CrFeZnTl [No. 99] by SCAN (remark: not the ground state) → electronic density of states at the Fermi level N(EF) 0.682 states/eV per atom, average band velocity magnitude at EF 3.212 10⁵ m/s, spin polarization around the Fermi energy -9.97 %, maximum site-projected spin moment 3.303 Bohr magnetons